Sc2MgO (scandium magnesium oxide) (R-3m, #166) / r2SCAN / bulk modulus B: 81 GPa
Ac2(CN2)NI (Cmmm, #65) / r2SCAN / electron density-of-states effective mass: 0.92 m_e / conduction-band effective DOS at 300 K: 2.2e+19 cm⁻³ / splitting between the lowest and second-lowest conduction bands: 0.99 eV / hole effective mass m_p*: 1.7 m_e / hole DOS mass m_dh: 2.2 m_e / 300 K effective density of valence-band states N_V: 8.1e+19 cm⁻³